According to r2SCAN, the Cd_{Pd} defect (site 2 of 4) in Pd9NiSn2 (space group #123) (5.56% Cd) has a density of states within about 0.4 eV of the Fermi energy of 0.599 states/eV per atom, a spin polarisation near the Fermi level of -23.92 % and a largest on-site spin moment of 1.289 μ_B.

According to r2SCAN, the Cd_{In} defect (site 2 of 3) in Ni6AuIn4Bi (space group #187) (1 in 12) has a density of states within about 0.4 eV of the Fermi energy of 0.546 states/eV per atom.

At the r²SCAN+SOC level, Hf2Zr2WC5 (space group R3m) shows a density of states within about 0.4 eV of the Fermi energy of 0.205 states/eV per atom.

According to r²SCAN+SOC, the Zn_{i}^0 defect in Ba3Mg2Zn (space group #123) (24-atom cell) has a density of states within about 0.4 eV of the Fermi energy of 0.843 states/eV per atom.

At the PBEsol level, TaVSi2As2 (space group #99) shows a density of states within about 0.4 eV of the Fermi energy of 0.289 states/eV per atom.

According to r²SCAN+rVV10, the Co_{Cu} defect (site 1 of 2) in Cu3BiS4 (space group #121) (8.33% Co) has a density of states within about 0.4 eV of the Fermi energy of 0.535 states/eV per atom.

At the PBEsol level, Y3NiLi2Al3 (space group #189) shows a density of states within about 0.4 eV of the Fermi energy of 0.824 states/eV per atom.

At the LDA level, the Co_{Ir} defect (4-fold site) in Hf3Ir5B2 (space group #127) (1 in 20) shows a density of states within about 0.4 eV of the Fermi energy of 0.342 states/eV per atom.

According to LDA, the Au_{Cu} defect (site 3 of 4) in NiCu3 (space group #166) (16.7% Au) has a density of states within about 0.4 eV of the Fermi energy of 0.700 states/eV per atom.

At the HSE06 level, Sc4FeRh3 (space group #139) shows a density of states within about 0.4 eV of the Fermi energy of 0.302 states/eV per atom.

At the r2SCAN level, a neutral Pd vacancy in Ca2PdCuAl4 (space group Amm2) (32-atom cell) shows a density of states within about 0.4 eV of the Fermi energy of 0.369 states/eV per atom.

According to PBEsol, the Pt_{Sn}^0 defect in Pt5AlSn (space group #123) (28-atom cell) has a density of states within about 0.4 eV of the Fermi energy of 0.664 states/eV per atom.

According to AM05, Rh2PdSb (space group #139) has a density of states within about 0.4 eV of the Fermi energy of 0.971 states/eV per atom.

At the HSE06 level, Pd8Zn2P (space group P4/mmm) shows a density of states within about 0.4 eV of the Fermi energy of 0.418 states/eV per atom.

At the WC level, Mg2Sc3Ag3 (space group P-1) shows a density of states within about 0.4 eV of the Fermi energy of 0.891 states/eV per atom.

According to r²SCAN+SOC, Mo7Ag (space group P4/mmm) has a density of states within about 0.4 eV of the Fermi energy of 0.783 states/eV per atom.

At the r2SCAN level, Hf4Zr4Mo3WIr4 (space group P-43m) shows a density of states within about 0.4 eV of the Fermi energy of 0.765 states/eV per atom and a formation energy referenced to the F-43m phases of HfZrMoIr and HfZrWIr of 0.211 meV per atom.

At the MS0 level, Sr2Cu3InSn4 (space group #21) shows a density of states within about 0.4 eV of the Fermi energy of 0.307 states/eV per atom.

At the r²SCAN+rVV10 level, La2Ni2GeSi (space group #187) shows a density of states within about 0.4 eV of the Fermi energy of 0.871 states/eV per atom.

According to PBEsol, the N_{i}^0 defect in Nb2MoRu (space group #225) (32-atom cell) has a density of states within about 0.4 eV of the Fermi energy of 0.542 states/eV per atom.

According to PBEsol, BaCu2O3 (space group #10) (remark: doubtful: it relaxed to a cell whose proportions differ from the given one's by over 8%) has a density of states within about 0.4 eV of the Fermi energy of 0.304 states/eV per atom.

According to r²SCAN+SOC, Ru2NiCu (space group #123) has a density of states within about 0.4 eV of the Fermi energy of 1.169 states/eV per atom.

At the mBEEF level, La2Pd4ZnAl3 (space group #21) shows a density of states within about 0.4 eV of the Fermi energy of 0.654 states/eV per atom.

At the r2SCAN level, the Si_{Al} defect (next to 3 Al, 12 Fe and 1 Nb) in NbFe8Al3 (space group #156) (1 in 9) shows a density of states within about 0.4 eV of the Fermi energy of 0.632 states/eV per atom, a spin polarisation near the Fermi level of -11.83 %, a total spin moment per cell of 50.56 μ_B and a largest on-site spin moment of 2.494 μ_B.

According to rev-vdW-DF2, In3AlAsSb3 (space group #156) has a density of states within about 0.4 eV of the Fermi energy of 0.068 states/eV per atom.

At the mBEEF level, the Ru_{Al}^0 defect (11-fold site) in TiRuAl5 (space group #123) (28-atom cell) shows a density of states within about 0.4 eV of the Fermi energy of 0.453 states/eV per atom.

At the HSE06 level, the N_{C} defect (site 2 of 4) in Nb2W5C7 (space group #187) (3.57% N) shows a density of states within about 0.4 eV of the Fermi energy of 0.241 states/eV per atom.

At the r2SCAN level, the F_{C} defect in niobium gallium carbide MAX phase (space group #194) (1 in 8) shows a density of states within about 0.4 eV of the Fermi energy of 0.374 states/eV per atom.

At the PBEsol level, the In_{Sn} defect (4-fold site) in Sr2Zn4GaSn3 (space group #115) (1 in 12) shows a density of states within about 0.4 eV of the Fermi energy of 0.267 states/eV per atom.

According to r2SCAN, Y6RhZn5 (space group #12) has a density of states within about 0.4 eV of the Fermi energy of 0.614 states/eV per atom.

At the HSE12s level, Ta substituting for Nb (site 1 of 5) in Nb14ZnSn (space group P4/mmm) (1 in 28) shows a density of states within about 0.4 eV of the Fermi energy of 0.892 states/eV per atom.

At the HSEsol level, the Hf_{W} defect in Ta2W2Mo (space group #166) (1 in 14) shows a density of states within about 0.4 eV of the Fermi energy of 0.522 states/eV per atom.